DFT results

Crystal  Symmetry  System  lab value  Method  Remark  Result
2H-AlN  -  -  band gap 6.2 eV (wurtzite, 298 K)  hybrid DFT (HSE06)  -  theoretical smallest direct gap 5.487 eV
orthorhombic InGa3P3As  Amm2, No. 38  -  -  GFN1-xTB (tight binding)  -  mixing enthalpy with respect to Amm2 In4P3As and Amm2 Ga4P3As -97.19 meV atom⁻¹
C15 NbCr2  -  Mo(Cr) center, 1 in 16  -  DFT (LDA)  doubtful: it includes the strain energy of another functional's geometry  ΔE_sub 0.35 eV
c-Si(1 1 1)  -  15.7 Å film, hydrogen-capped  -  DFT (PBEsol)  -  surface energy referenced to the bulk and molecular H2 0.152 J/m²
α-Ge  -  Sn(Ge) center, 1 in 32  -  DFT (LDA)  -  DOS within ~0.4 eV of EF 0.029 states/eV per atom
rhombohedral InGaAl2O6  R3, No. 146  Pb(Al) center (site 2 of 2), 1 in 8  -  DFT (PBEsol)  -  cell spin magnetic moment 0.926 μB; maximum site-projected spin moment 0.205 μB
rutile VO2  P42/mnm, No. 136  Bi(V) center, 1 in 8  -  DFT (r2SCAN)  doubtful: it includes the strain energy of another functional's geometry  ΔE_sub 5.47 eV
NiSi2  -  (111) thin film, about 9 Å thick  -  DFT (LDA)  -  DOS within ~0.2 eV of EF 0.347 states/eV per atom